Calculated properties

crystal  symmetry  system  functional  remark  result
Ga2Al2As3Bi  No. 6  +0.5% uniaxial strain along [100]  RPBE  -  strain-induced change in total energy 0.175 meV per atom; uniaxial stress σ (positive in tension) 0.408 GPa
WMoS3Te  P3m1  +3% biaxial strain in the (0001) plane  DFT (LDA)  -  strain-induced change in total energy 25.66 meV per atom; mean in-plane stress (negative in compression) 7.287 GPa
ScLuTa2O8  No. 3  +1.5% uniaxial strain along [001]  PET-OMat-S (machine-learned potential)  -  strain-induced change in total energy 1.841 meV per atom; uniaxial stress σ (positive in tension) 3.188 GPa
Ti4AlN3  P63/mmc  +1.6% biaxial strain in the (0001) plane, other dimensions held  DFT (PBEsol)  -  strain-induced change in total energy 8.864 meV per atom; mean in-plane stress (negative in compression) 8.001 GPa
Hf6ZrN7  No. 12  +2.4% biaxial strain in the (001) plane  PET-OMat-S (machine-learned potential)  -  strain-induced change in total energy 18.91 meV per atom; mean in-plane stress (negative in compression) 10.47 GPa
V2W2CN3  No. 25  +2% biaxial strain in the (001) plane, other dimensions held  MACE-MPA-0 (machine-learned potential)  -  strain-induced change in total energy 21.02 meV per atom; mean in-plane stress (negative in compression) 16.76 GPa
CuAgBr2  R3m  -2% uniaxial strain along [0001]  PET-OMat-S (machine-learned potential)  -  strain-induced change in total energy 1.117 meV per atom; uniaxial stress σ (positive in tension) -0.664 GPa
TaS2  -  2D sheet, +2% biaxial strain in its plane  DFT (PBEsol)  doubtful  strain-induced change in total energy 9.307 meV per atom